Calculated properties

## amorphous InGaZnO4, O atom (bonded to 2 Ga and 1 Zn at 1.83 to 2.02 Å), defect-free, quenched sample 4
r²SCAN results
remark: such values missed their lab check; a learned potential made the glass
¹⁷O quadrupolar coupling constant C_Q: 6.09 MHz
quadrupolar asymmetry parameter ηQ: 0.21

## reaction Co(CO)3(NO)(g) + 5/2 H2(g) → Co(s) + 3 CO(g) + NH3(g) + H2O(g)
RPBE//rev-vdW-DF2 results
remark: this method missed its lab check, putting depositions too far uphill
reaction energy (electronic): -0.57 eV
thermodynamic driving force as ΔG of reaction at 200 °C, each gas at 1 bar: -1.45 eV
thermodynamic driving force as ΔG of reaction at 300 °C, each gas at 1 bar: -1.70 eV
thermodynamic driving force as ΔG of reaction at 400 °C, each gas at 1 bar: -1.93 eV

## amorphous Si2N2O, reaction Si-O + HCl → Si-Cl + H-O of one molecule with one Si-O bond, at one 1.63 Å bond picked for a low transition state and for a low product, with the attacked Si bonded to 3 O and 1 N, and the leaving O to 2 Si at an angle of 120° to the bond
transition-state theory on r²SCAN+rVV10 results
remark: not checked against measurements; a learned potential made the glass; the attacked bond doesn't fully break; no tunnelling or back reaction
log10 of the frequency factor in s⁻¹ at 25 °C, zero-point term included: 12.9
intrinsic rate constant at 400 °C with the molecule in place at the bond (log10 of the value in s⁻¹): 9.8
decadic logarithm of the rate in s⁻¹, normalised per bond, with the dissolved molecules in equilibrium with 1 bar of gas at 400 °C: 2.3
log10 of the frequency factor in s⁻¹ at 400 °C, zero-point term included: 12.7
intrinsic rate constant at 900 °C with the molecule in place at the bond (log10 of the value in s⁻¹): 10.9
decadic logarithm of the rate in s⁻¹, normalised per bond, with the dissolved molecules in equilibrium with 1 bar of gas at 900 °C: 3.5

## Σ29 (520)[001] symmetric tilt grain boundary in rock-salt TiN
r²SCAN results
smallest distance between two N atoms: 2.73 Å
shortest N–Ti interatomic distance: 1.95 Å
smallest distance between two Ti atoms: 2.81 Å

## alpha-quartz SiO2 (P3221), B on Si's site next to interstitial H, charge 0, C1 symmetry, atom: the defect's H, with 1 O as neighbours
r²SCAN results
H···O distance to the nearest acceptor that the O–H bond points toward: 2.25 Å
D···A distance (O–H···O, nearest acceptor faced by the bond): 3.18 Å
∠O–H···O (nearest acceptor faced by O–H): 162 deg

## splitting of surface-bound cyclo[C(CC)CCCHCHCH] into the adsorbed fragments cyclo[CCCCHCHCH] and C2 on ruthenium (10-15)
harmonic transition-state theory on optB88-vdW//rev-vdW-DF2 results
remark: the same calculation in rev-vdW-DF2 missed its lab check on barriers
log10 of the rate constant of the forward reaction in s⁻¹ at 200 °C: -0.5
log10 of the rate constant of the forward reaction in s⁻¹ at 300 °C: 2.0
log10 of the rate constant of the forward reaction in s⁻¹ at 400 °C: 3.7
lg(k_rev/s⁻¹) at 300 °C, site-normalised, unit coverages: 1.4

## amorphous multicomponent oxide with In, Ga and Zn cations in a mole ratio of 4:1:1, O atom (bonded to 4 In; 2.63 Å from the defect) at an O vacancy (charge +2; the missing O was bonded to 3 In and 1 Zn; nearest metals Zn at 2.1 Å, In at 2.4 Å, In at 2.7 Å, In at 2.8 Å and Ga at 3.2 Å)
LAK on r²SCAN geometries results
remark: such values missed their lab check; a learned potential made the glass; includes a lasting rearrangement of the glass
¹⁷O quadrupolar coupling constant C_Q: -2.64 MHz

## isolated Ru atom adsorbed on Mo(110) covered by two pseudomorphic W overlayers
transition-state theory on RPBE with r²SCAN+rVV10's prefactor results
remark: not checked against measurements; the added element's arrangement is assumed
per-path rate constant for hopping in the lowest-barrier direction at 25 °C: 0.032 s⁻¹
per-path rate constant for hopping in the lowest-barrier direction at 100 °C: 18 s⁻¹
per-path rate constant for hopping in the lowest-barrier direction at 250 °C: 26000 s⁻¹
per-path rate constant for hopping in the lowest-barrier direction at 400 °C: 1.5e+06 s⁻¹

## a-SiO2 on a-InGaZnO4 (model 2), O atom (bonded to 1 H at 0.97 Å, 2 Zn at 1.99 to 2.02 Å and 1 In at 2.28 Å; bonded to the added H; 1.0 Å into the amorphous InGaZnO4 from the interface) at interstitial H (charge +1; 0.1 Å into the amorphous InGaZnO4 from the interface) in a stack
r²SCAN ΔSCF on HSE06 geometries results
remark: atoms' shifts narrowly missed their lab check; one small model of the interface
O 1s chemical shift from the average binding energy in the bulk-like region of the amorphous InGaZnO4 in the absence of the defect: 2.67 eV

## the gas-phase ion-pair formation e⁻ + AsOF → AsF⁺ + O⁻ + e⁻
r²SCAN-D4//ωB97X-D3(BJ) results
remark: not checked against measurements
thermochemical onset at 0 K: 13.51 eV

## gaseous In(OMe)⁺, doublet, cation of: methoxoindium
ωB97X-D3(BJ) results
zero-point energy: 0.996 eV
lowest harmonic wavenumber ν̃_min: 43 1/cm
highest harmonic frequency: 3140 1/cm

## gaseous RhOF2, name: difluorooxorhodium
PBE0-D3(BJ)//ωB97X-D3(BJ) results
remark: not checked against measurements; a ground state's spin is unsure
IE_ad: 11.39 eV

## monoclinic ZrO2 (P21/c), Pd on Zr's site, in its lowest form at each charge
HSE06 results
remark: not checked against measurements
lowest principal elastic dipole moment at charge 0 (positive sign: defect expands the lattice): -11.6 eV
P2 (q = 0), elastic dipole tensor eigenvalue with P1 ≤ P2 ≤ P3 (positive for expansion): -2.6 eV
elastic dipole tensor, max. principal value (q = 0, > 0 for expansion): 3.2 eV

## bare Si0.5Ge0.5(100) slab whose surface dimers are buckled with p(2×2) periodicity, SiH3Cl adsorbed, A = 1.22 nm² per cell
r²SCAN+rVV10 results
remark: one random arrangement of the alloy
shortest adsorbate–surface Cl–Si distance (Cl of the adsorbate, Si of the surface): 2.66 Å

## gas-phase dissociation RhCp(CO)(CNMe) → Rh(CO)(CNMe) + Cp, CNMe: methyl isocyanide
B2GP-PLYP-D3(BJ)//ωB97X-D3(BJ) results
remark: not checked against measurements
BDE at 0 K: 3.83 eV

## Mo segregant at the Σ11 (113)[1-10] STGB in fcc Ir, one impurity atom per 0.86 nm²
RPBE results
remark: only its sign in r2SCAN was checked against measurements
Rice-Wang strengthening energy per solute atom (positive = strengthening, negative = embrittling), solute in its most stable site on either fracture surface: 0.04 eV

## monoclinic HfO2, Al replacing Hf next to H in an interstitial position (Al(Hf)–H(i)), net spin moment: 1 μB for charge -1, 0 μB for charge -2, metastable defect configuration for charge -2
DD-r²SCAN results
remark: one charge is never the lowest (negative U); a lower electronic state was found; depends on the cell's size; such values missed their lab check
vertical absorption energy for exciting an electron from the defect at charge -2 to the conduction band: 1.15 eV

## NbN (P-6m2, #187), vacancy-mediated Co diffusion, N-site substitutional–vacancy pair, vacancy also on the N site
PBEsol on r²SCAN geometries results
remark: not checked against measurements
impurity–vacancy binding energy (positive if attractive): 1.15 eV

## polar orthorhombic (Pca21) ZrO2 with Y on 12.5% of the cation sites and compensating vacancies on 3.12% of the O sites, (111) film at +2% biaxial strain, one quasi-random Zr28Y4O62 cell, single domain, axis 1 the long one and 3 along the polarization as counted from fluorite
r²SCAN+rVV10 results
remark: not checked against measurements; the polar phase is strongly distorted; a more distorted form of the stress-free polar phase is lower; functionals disagree widely
d33,f (clamped film, out-of-plane): 12.78 pm/V

## interstitial H in amorphous Ga2O3, 180-atom sample no. 2, Fermi level at the conduction band minimum, against ½H2
r²SCAN results
remark: a learned potential made the glass; not checked against measurements
formation energy of the most favorable site in the +1 charge state: -0.30 eV
minimum formation energy across sites in the -1 charge state, excluding non-hydride configurations at -1: -0.07 eV

## alpha-Al2O3 (R-3c), C on O's site next to Ga on Al's site, charge -2, C1 symmetry
r²SCAN results
remark: the structure may be metastable in r2SCAN
length of the defect's C-Ga bond: 1.857 Å
net μ_spin: 0 Bohr magnetons

## Cu substituting for Co at the coincidence interface of Si-terminated CoSi2(111) with Ta-terminated WC-type TaN(0001), 1 solute per 0.86 nm², 7:12 surface unit cell match, twist angle 10.9°, TaN strain -2.2% and -2.2%
r²SCAN results
remark: this method missed its lab check; an idealized interface, with no sites tried inside the TaN; the conductor would break within itself first
change in Griffith work of interfacial separation per solute atom (Rice-Wang, negative if embrittling), solute on the CoSi2 fracture surface: -0.66 eV
change in interfacial work of separation ΔW_sep per area, solute on the CoSi2 side after fracture: -0.12 J m-2

## gas-phase reaction Mo(cyclo[CH2CHCHCHCHCHCH])(CO)2 + cyclo[NHSiH2NHSiH2] → MoH(cyclo[CH2CHCHCHCHCHCH])(cyclo[NSiH2NHSiH2])(CO)2, second reactant: a molecular model of a silazane ring of two Si; surface modeled: silicon nitride
transition-state theory with Eckart tunneling on r²SCAN-D4//ωB97X-D3(BJ) results
remark: not checked against measurements; a structure keeps a stray imaginary mode
log10(k∞/cm³ molecule⁻¹ s⁻¹) at 100 °C: -13.9
log10(k∞/cm³ molecule⁻¹ s⁻¹) at 200 °C: -14.2
log10(k∞/cm³ molecule⁻¹ s⁻¹) at 300 °C: -14.3
log10(k∞/cm³ molecule⁻¹ s⁻¹) at 400 °C: -14.4

## reaction C2* → 2 C* on Si/Ti-terminated C54-TiSi2(131) (axes a < b < c)
optB88-vdW//rev-vdW-DF2 results
remark: the same calculation in rev-vdW-DF2 missed its lab check; the saddle has no imaginary mode on a rigid slab; the surface itself rearranges; a much lower path may exist
activation barrier relative to the adsorbed reactant: 1.49 eV

## 6-atom Cu cluster on the clean buckled-dimer Si(100)-p(2×2) surface, not reacted with the substrate
r²SCAN+rVV10 results
remark: this method missed its lab check; an atom lies within the surface
energy of the heaped or upright form less the flat-lying form: 0.36 eV

## a-Si3N4 with an areal density of 4.3 per nm² for NH2 and 4.3 per nm² for NH, reaction [C2F3O2]* + Hf(NMe2)4 → NMe2* + [C2F3O2]Hf(NMe2)3 (Hf(NMe2)4 = tetrakis(dimethylamido)hafnium) at a full inhibitor layer of CF3COOH (bound by CF3COOH + NH2* → C2O2F3* + NH3; 3.4 per nm²), less one molecule per cell,, surface cell area 1.16 nm², p = 10 Pa
transition-state theory on optB88-vdW//r²SCAN+rVV10 results
remark: not checked against measurements; an unconfirmed saddle; its edge-sharing tetrahedra may be unusually reactive; one patch of a glass that a learned potential made; the slab has a lower form; with estimated vibrations
log k (base 10, k in s⁻¹) for the surface reaction from the adsorbed state at 250 °C: -11.2

## amorphous multicomponent oxide with In, Ga and Zn cations in a mole ratio of 2:1:1, O atom (bonded to 2 In and 1 Zn at 1.89 to 2.12 Å), melt-quench model no. 7, without defects
r²SCAN with semicore states results
remark: such values missed their lab check; a learned potential made the glass
¹⁷O quadrupolar coupling constant C_Q: 4.06 MHz

## SiCl4 on the (111) face of fluorinated bixbyite Y2O3 with 9.3 F/nm², intact molecule, surface coverage 0.52 nm^-2
rev-vdW-DF2//r²SCAN+rVV10 results
remark: not checked against measurements; partly dissociated, with a bond stretched by over 18%; one of several forms of this termination
adsorption energy (negative if bound): -1.50 eV

## Gd,F-codoped t-ZrO2 (P42/nmc) with 3.12% Gd on the cation sublattice and 1.56% F on the anion sublattice, 0 GPa, Zr31GdO63F quasirandom supercell, single configuration
r²SCAN results
remark: not checked against measurements
mean high-frequency relative permittivity: 5.02

## 4H-SiC, Co replacing Si (CoSi), 4H polytype, charge -1, spin 2, on the hexagonal site of Si, about Cs symmetry, nucleus: Co with 4 C at 1.98 to 2.00 Å, part of the defect and with the most spin
HSE06 results
remark: transition-metal guests' couplings missed their lab check; the ground state is unsure; the orbital term is left out, and may be large
⁵⁹Co Fermi contact coupling constant: -90.7 MHz
axial hyperfine interaction constant b for Co-59 (A∥ = a + 2b): 40.9 MHz

## one In atom on free-standing monolayer 1H-MoSe2 with a vacancy of one Mo and three of its Se neighbours (cut from the upper face), at its deepest site
r²SCAN+rVV10 results
h above the central plane of the sheet: 0.61 Å
net atomic charge of In from Bader analysis: 0.56 e
atomic moment of indium by Hirshfeld analysis: 0.04 Bohr magnetons
spin moment of the whole cell (N↑ − N↓): 1 Bohr magnetons
minimum In–Se distance: 2.59 Å
minimum In–Mo distance: 2.77 Å

## gaseous MoCpCl2⁺, triplet, cation of: dichloro(cyclopentadienyl)molybdenum
ωB97M-V//ωB97X-D3(BJ) results
remark: the singlet is spin-contaminated, so the true gap is probably about twice this
singlet–triplet splitting ΔEST (singlet minus triplet, no ZPE): 0.22 eV